Computed values

Formula, Symmetry, Case, Theory, Remark, Result
HfGeSe, "P4/nmm, no. 129", -, r2SCAN meta-GGA, -, energy of formation -1.04 eV per atom
Bi2Mg4O9, "P-3c1, no. 165", small hole polaron, r2SCAN meta-GGA, -, trapping energy 0.44 eV; level above valence band 1.38 eV; distortion energy 0.94 eV
beta-TaON(11-1) slab, "P21/c, no. 14", "O termination above N, from the bulk band edges", HSE06 hybrid DFT, -, electron affinity 4.20 eV
SrMg3TiN4, I41/a, Al on Ti's site, r2SCAN with HSE06 band edges, further charges may be stable, transition level above valence band (0/-1) 0.66 eV; transition level below conduction band (0/-1) 2.94 eV
GeAsSe, "Pnna, no. 52", "fluorine at the selenium position, optimal growth conditions for forming the defect", r2SCAN+rVV10 with HSE06 band edges, -, formation energy with Fermi level in mid gap 1.36 eV
KBOF2, "P21/c, no. 14", "oxygen vacancy, at (0.14, 0.24, 0.63) on a 4e lattice site", r2SCAN with HSE06 band edges, further charges may be stable, zero phonon line (electron capture at charge +2) 4.71 eV; relaxation energy (electron capture at charge +2) 3.03 eV; mean phonon energy (electron capture at charge +2) 49 meV; lower bound on the Huang Rhys factor (electron capture at charge +2) 62.2; classical barrier to nonradiative capture (electron capture at charge +2) 0.23 eV; emission peak if radiative (electron capture at charge +2) 1.68 eV
ordered GeSe0.5S0.5, "Pmc21, no. 26", "vanadium at the germanium position, 2b site (0.5, 0.36, 0.25)", r2SCAN+rVV10 with HSE06 band edges, further charges may be stable, emission width at 300 K (hole capture at charge -2) 0.29 eV
K3(SeO4)F, "I4/mcm, no. 140", "barium at the potassium position, 4a (0, 0, 0.25), allowed μ_i giving the lowest defect ΔH_f", r2SCAN with HSE06 band edges, further charges may be stable, formation energy with Fermi level in mid gap -0.49 eV
MgSeO4, "Pnma, no. 62", "nitrogen at the oxygen position, 4c site at fractional coordinates (0.12, 0.25, 0.79), chemical potentials from the compound's predicted decomposition products", r2SCAN with HSE06 band edges, -, formation energy with Fermi level at valence band top (charge 0) 5.40 eV; formation energy with Fermi level at valence band top (charge -1) 8.12 eV
stannite Cu2HgSnTe4, -, "antimony at the tin position, optimal growth conditions for forming the defect", r2SCAN+rVV10 with HSE06 band edges, -, formation energy with Fermi level in mid gap 0.64 eV
ordered Sr0.5Ca1.5Sn(001) slab, "Pmc21, no. 26", "Sr termination above Ca, from the bulk band edges", r2SCAN meta-GGA, -, electron affinity 1.65 eV
Si, -, "substitutional carbon impurity, optimal growth conditions for forming the defect", r2SCAN with HSE06 band edges, -, formation energy with Fermi level at valence band top (charge 0) 2.21 eV; formation energy with Fermi level at valence band top (charge -1) 3.94 eV
Ni2AlO4(100) slab, "Fd-3m, no. 227", Al termination above Ni2O4, r2SCAN meta-GGA, -, work function 5.56 eV
BaNi2S4(100) slab, "P21/m, no. 11", "S termination above S and 2 Ni, from the bulk band edges", r2SCAN meta-GGA, -, ionization potential 5.43 eV
calcite-type ScBO3, R-3c, "N on O's site, in the growth that favours it most", r2SCAN with HSE06 band edges, further charges may be stable, formation energy with Fermi level at valence band top (charge +3) -1.91 eV; formation energy with Fermi level at valence band top (charge +2) -0.47 eV; formation energy with Fermi level at valence band top (charge +1) 1.18 eV; formation energy with Fermi level at valence band top (charge 0) 2.74 eV; formation energy with Fermi level at valence band top (charge -1) 5.59 eV
Ca3InP3, "Pnma, no. 62", "oxygen at the phosphorus position, Wyckoff site 4c, atomic coordinates 0.1, 0.25, 0.89", r2SCAN with HSE06 band edges, further charges may be stable, zero phonon line (electron capture at charge +1) 0.93 eV; relaxation energy (electron capture at charge +1) 1.17 eV
Cu3NbSe2S2, "Cmm2, no. 35", titanium at the niobium position, r2SCAN with HSE06 band edges, -, transition level above valence band (0/-1) 0.23 eV; transition level below conduction band (0/-1) 2.09 eV
La3FeInS7(10-10) slab, "P63, no. 173", "a half-occupied layer of Fe termination above S, S, S, La, LaS, InS, La, S, S, S, S, La, InS, LaS, La, S, S, S, 2 Fe and S, from the bulk band edges", HSE06 hybrid DFT, -, electron affinity 3.28 eV
inverse spinel NiGa2O4(110) slab, "P4122, no. 91", a half-occupied layer of Ga termination above NiGaO4, r2SCAN+U, -, computed gap at face 1.91 eV
SiSe2(100) slab, "P21/c, no. 14", Se termination above Se and Si, r2SCAN+rVV10, -, cleavage energy 15.3 meV/Å²; tensile surface stress averaged over directions 0.0 N/m
ZnSn2O5(100) slab, "Cmcm, no. 63", ZnSn2O5 termination above ZnSn2O5, r2SCAN meta-GGA, -, outer atoms move out from slab middle (Sn) -0.06 Å; outer atoms move out from slab middle (Zn) -0.16 Å
CaCo2Si2, I4/mmm, "(101) surface, ending in half a plane of Ca over Co", r2SCAN meta-GGA, -, surface energy 1.98 J/m²
Ba2Nd2Co4O11(011) slab, "Pmmm, no. 47", "a half-occupied layer of O termination above O, from the bulk band edges", r2SCAN meta-GGA, 4f levels left out, electron affinity 4.68 eV
AgCdInSe3, "Cm, no. 8", "cadmium on the silver site, optimal growth conditions for forming the defect", r2SCAN+rVV10 with HSE06 band edges, -, formation energy with Fermi level in mid gap -0.07 eV